Computed values

Si on C's site next to interstitial O in 4H-SiC (P63mc) (4H polytype, charge +2, C1 symmetry) was studied in HSE06 at r²SCAN's lattice, where its average O–Si bond length over 3 bonds to the defect O equals 1.724 angstrom and its 2nd shortest d(Si–O) at the defect equals 1.721 angstrom.